When Li$_2$MgO$_4$Ti (P2/c) is calculated with r²SCAN, the net moment is 0.00 μB/atom.

When Co$_2$Lu (I4$_1$/amd) is calculated with r2SCAN with spin-orbit coupling in second variation, the orbital moment of the most magnetic atom in r2SCAN is 0.092 μB.